Simulation summary

Calculations on Pt₆Mg₂B in P4/mmm with r2SCAN meta-GGA yield a shortest Pt–B bond length of 2.06 angstrom, a nearest-neighbour Pt–Pt distance of 2.76 angstrom and a shortest Mg–Pt bond length of 2.78 angstrom.